compound & space group & functional & r2SCAN phonon thermal conductivity in the a direction at 300 K from Boltzmann transport theory [W/m-K] & b-axis κ$_l$ at T = 300 K obtained by solving the BTE with the r²SCAN functional [W/m-K] & lattice thermal conductivity κ$_L$ in the c direction at 300 K from the phonon BTE with the r2SCAN functional [W/m-K] & mean free path above which phonons carry half of the heat at 300 K (Boltzmann transport, r²SCAN) [nm] & average lattice thermal conductivity κ$_L$ at 300 K without isotope scattering (Boltzmann transport equation, r2SCAN) [W/m-K] & relative weight of four-phonon processes in the scattering of heat-conducting phonons at 300 K (r2SCAN Boltzmann transport) [%] \\
\hline
yttrium oxyorthogermanate & C2/c, #15 & r²SCAN & 3.29 & 3.37 & 3.06 & 21.8 & 3.24 & 7.7 \\
BeGeAs$_2$ & I$\bar{4}$2d, #122 & r²SCAN & 46.57 & 46.57 & 45.17 & 336.5 & 48.84 & 5.9 \\
Mg5ZnSb4 & Pm & r²SCAN & 0.87 & 1.23 & 0.76 & 6.1 & 0.96 & 15.1 \\
antiperovskite BiCa$_3$N & Pm$\bar{3}$m, #221 & r²SCAN & 5.12 & 5.12 & 5.12 & 9.2 & 5.18 & 7.8 \\